Computed values

Crystal	Space group	System	Theory	WF [eV]
Ni3Fe (100) surface	I4/mmm, #139	7.0 Å thin film	DFT (PBEsol)	4.8